Calculated properties

crystal, space group, case, functional, remark, result
"monoclinic HfO2, space group P21/c, with Sc on 6.25% and W on 3.12% of cation sites", -, "0 GPa, Hf29Sc2WO64 quasirandom supercell, single configuration", r²SCAN, not checked against measurements, calculated energy band gap (counting any defect levels) 2.8 eV
the reaction CCHCHC* → CHCHC* + C* on Ir(111), -, -, harmonic transition-state theory on rev-vdW-DF2, this method missed its lab check on barriers, log10 kf(200 °C) in s⁻¹ -3.9; log10 kf(300 °C) in s⁻¹ -0.9; log10 kf(400 °C) in s⁻¹ 1.2; base-10 logarithm of the per-site reverse rate constant in s⁻¹ at 300 °C and unit coverages 3.2
bare W(100), -, "one impact of a neutral 8 eV He atom, incident along the normal, on a line that passes 1.46 Å from W at the top and 1.59 Å from W at the top, slab at 0 K, depths below the host's highest atom, negative above it", r2SCAN molecular dynamics, "one trajectory, not a mean", lattice kinetic energy of the slab at time 0.7 fs 0.00 eV; lattice kinetic energy of the slab at time 4 fs 0.00 eV; lattice kinetic energy of the slab at time 7.4 fs 0.00 eV; lattice kinetic energy of the slab at time 10.9 fs 0.00 eV; lattice kinetic energy of the slab at time 14.9 fs 0.02 eV; lattice kinetic energy of the slab at time 20.5 fs 0.15 eV
silicon (100) surface in the 2×1 reconstruction with one hydrogen atom bonded to each dimer atom, -, "surface Si atom (bonded to 3 Si, and to Si of the adsorbate; level with the adsorbate-free surface's top heavy atom) beside the adsorbed product of the step Si-H* + SiH3(NiPr2) → Si-SiH3* + HNiPr2, adsorbed at a surface density of 0.85 × 10¹⁴ per cm²", r2SCAN ΔSCF on r2SCAN+rVV10 geometries, "its lab check passed, but had no case like this; the product may have lower forms", "Si 2p3/2 BE (vs. E_vac of the adsorbate-free surface, one-point calibration to experiment) 103.94 eV; EB(Si 2p3/2) − EB(substrate Si 2p3/2) 0.09 eV; initial-state Si 2p3/2 chemical shift referenced to the substrate signal -0.06 eV; core-hole screening contribution to the Si 2p3/2 BE shift relative to the substrate signal 0.15 eV"
amorphous In-Zn-O with In:Zn = 1:1, -, "In atom (neighbours O at 2.06, 2.06, 2.13, 2.15 and 2.46 Å; nearest metal Zn at 2.77 Å; 2.12 Å from the defect) at an O vacancy (charge +1; the missing O was bonded to 3 In and 1 Zn; nearest metals Zn at 1.8 Å, In at 2.1 Å, In at 2.1 Å, In at 2.9 Å and In at 3.1 Å)", LAK on r2SCAN geometries, not checked against measurements; a learned potential made the glass; it may ionize in a larger cell; the isotropic part lacks core polarization; this form is never the stable one in HSE06, ¹¹⁵In isotropic hyperfine coupling constant -73.1 MHz; weakest principal hyperfine coupling to the indium-115 nucleus -51.3 MHz; principal ¹¹⁵In hyperfine coupling constant of intermediate magnitude -83.1 MHz; ¹¹⁵In hyperfine coupling tensor principal component (largest in magnitude) -85.1 MHz
a-InGaZnO4 cooled at a rate of 270 × 10¹² K/s, -, "O atom (bonded to 3 In at 2.09 to 2.23 Å), defect-free quenched configuration #4", LAK on r2SCAN geometries, such values missed their lab check; a learned potential made the glass, C_Q(¹⁷O) 3.38 MHz
hexagonal La2O3, P-3m1, "Zn on La's site, net spin 0 μB at charge -1 and 1 μB at charge -2", HSE, one charge is never the lowest (negative U); one vibration describes it poorly; such values missed their lab check, "dimensionless Huang–Rhys coupling constant S for the defect relaxing in charge state -1 from its charge -2 geometry 53; effective mode energy in charge state -1, one-dimensional -1/-2 configuration coordinate 27 meV; effective mode energy in charge state -2, one-dimensional -1/-2 configuration coordinate 18 meV"
thermal atomic layer deposition of ruthenium from Ru(acac)2(CO)2 and HCOOH on the Ru(0001) surface, -, "doses: 10 Pa for 2 s then 100 Pa for 10 s, with 5 s purges, acac: acetylacetonate", a mean-field microkinetic model on r2SCAN+rVV10//rev-vdW-DF2 (worse than guessing on published processes), "this model missed its lab check; the model has no sink for the precursor's carbon, so any that stays limits growth; self-limited growth", net Ru loading per cycle at T = 400 °C 2.0 atoms/nm²
the sublimation 1/4 Cu4(C6H15SSi)4(s) → CuC6H15SSi(g) (C6H15SSi has SMILES CC(C)(C)[Si](C)(C)[S-]), -, "molecular crystal, space group P-1, 2 formula units per primitive cell", r2SCAN+rVV10//rev-vdW-DF2, the same calculation in rev-vdW-DF2 missed its lab check on differences between like compounds, "sublimation energy excluding zero-point and thermal contributions 274.0 kJ/mol; enthalpy of sublimation at 298 K, estimated as the static sublimation energy minus 2RT 269.1 kJ/mol"
Pd-Bi compound PdBi, No. 194, -, PBEsol + Boltzmann transport, the same calculation in r2SCAN missed its lab check, phonon-limited electrical resistivity along a at 295 K 10.3 uOhm cm; ρph along the c axis at 295 K 13.2 uOhm cm; orientationally averaged phonon-limited resistivity at 295 K 11.1 uOhm cm
indium arsenide (InAs), No. 186, "(0001) I1 intrinsic stacking fault, image separation of 53 Å", TASK on r2SCAN geometries, not checked against measurements; a shift away from the gap comes only from the repetition, calculated bandgap narrowing 0.004 eV; valence band maximum relative to that of the perfect crystal -0.002 eV; conduction band offset relative to the perfect crystal (positive upward) -0.006 eV
fluorinated anatase TiO2(101) with an F coverage of 10.3 nm⁻², -, "ligand transfer F* + TiCl4 → Cl* + TiFCl3, which hands Cl to a top Ti atom (originally bonded to 4 O and 2 F), 1.16 nm² supercell", RPBE//r2SCAN+rVV10, not checked against measurements, "adsorption energy of the reactant in the initial state, negative when bound 0.26 eV; reaction energy from the separated reactants to the separated products 0.06 eV; reaction energy to the adsorbed products, referenced to the separated reactants, excluding desorption 0.40 eV; desorption energy of the product molecule -0.34 eV"
Al(C2H5) on Al/Sc-terminated Al3Sc(111) at an initial Al adatom coverage of 13.8 × 10¹⁴ cm⁻², -, supercell area of 1.16 nm², optB88-vdW//rev-vdW-DF2, the same calculation in rev-vdW-DF2 missed its lab check on clean surfaces, formation energy referenced to solid Al and gas-phase CH4 and H2 0.89 eV; change in E_ads with respect to the pristine surface (positive = less strongly bound) 0.23 eV
"HCl on the rutile SnO2(110) facet, hydroxylated with 4.7 terminal and 4.7 bridging OH per nm²", -, molecularly adsorbed at 0.78 per nm², RPBE-D3//r2SCAN+rVV10, "not checked against measurements; depends on the slab's thickness; at best metastable, as a reacted form is lower in r2SCAN+rVV10", Ead (negative values indicate attraction to the surface) -0.41 eV
Ni-Al compound NiAl, No. 221, "tantalum substituting for nickel (Ta(Ni)), chemical potentials bounded by the elemental phases or spontaneous vacancy formation, competing compounds not considered", PBEsol on r2SCAN geometries, not checked against measurements, "E_sol(Ta), Ni-rich, μ_Ta = E_bulk(Ta) 2.97 eV; E_sol(Ta), Al-rich, μ_Ta = E_bulk(Ta) 1.86 eV"
a-InGaZnO (In:Ga:Zn = 4:2:3), -, "O atom (bonded to 2 In and 2 Zn; 3.64 Å from the defect) at interstitial H (charge +1; as a hydroxyl; nearest metals Zn at 2.5 Å, In at 2.6 Å, Ga at 2.6 Å, In at 3.3 Å and Ga at 3.4 Å)", r²SCAN, "not checked against measurements; a learned potential made the glass; includes a lasting rearrangement of the glass; without the cell's charged background, about 0.2 eV higher per unit of positive charge; with the core hole its sign may differ", "O 1s binding energy shift in the initial-state approximation, relative to the O mean in the pristine film 0.22 eV; initial-state O 1s core-level binding energy shift relative to the same atom in the defect-free structure -0.11 eV"